compound  space group  functional  E$_{form}$ [eV per atom]
tetragonal In$_4$Sb$_3$Se  I$\bar{4}$2m  r2SCAN+rVV10  -0.2
orthorhombic CaRhGe$_2$  Cmcm  DFT (r2SCAN)  -0.7
orthorhombic CaCoSi$_4$O$_{10}$  Ccce  r2SCAN+U  -2.9
Ca5Rh12Ga7  R-3m  DFT (r2SCAN)  -0.7
trigonal Rb$_3$AgMg$_2$Cl$_8$  P$\bar{3}$m1  r2SCAN+rVV10  -2.0
monoclinic Li$_4$MnTaO$_6$  C2  r2SCAN+U  -2.5
tetragonal Ca$_5$AgGa$_2$  I4/mcm  DFT (r2SCAN)  -0.4
Sn4Bi  R-3m  r2SCAN+rVV10  0.2
rhombohedral CaIn$_2$TiO$_6$  R3  DFT (r2SCAN)  -2.6
tetragonal LaCuGa$_3$  I$\bar{4}$m2  DFT (r2SCAN)  -0.6
tetragonal Zr$_6$CoZn  I4/mmm  DFT (r2SCAN)  -0.1
cubic MgPtTe  F$\bar{4}$3m  DFT (r2SCAN)  -0.7
CaAg10Ga2  Fmmm  DFT (r2SCAN)  -0.1
orthorhombic Sc$_3$Zr$_2$Zn$_3$  Immm  DFT (r2SCAN)  -0.3
monoclinic Sc$_4$Ti$_2$Ga$_3$N$_3$  C2/c  DFT (r2SCAN)  -1.4
orthorhombic SrCa$_2$Ir  Pnma  DFT (r2SCAN)  -0.3
EuRu4Sb12  Im-3  DFT (r2SCAN)  -0.4
tetragonal Ta$_6$CrRu  I4/mmm  DFT (r2SCAN)  -0.1
tetragonal Ta$_2$Ru$_3$Ga  P4/mmm  DFT (r2SCAN)  -0.5
orthorhombic Sc$_5$Sn  Cmmm  DFT (r2SCAN)  -0.3
rhombohedral Ni$_2$Sb$_3$  R$\bar{3}$c  DFT (r2SCAN)  -0.2
rhombohedral Zr$_2$InN  R$\bar{3}$m  DFT (r2SCAN)  -1.2
tetragonal Zn$_5$Ga$_8$Al  I$\bar{4}$  DFT (r2SCAN)  0.1
hexagonal Ba$_4$SrInAl$_5$  P$\bar{6}$m2  DFT (r2SCAN)  -0.4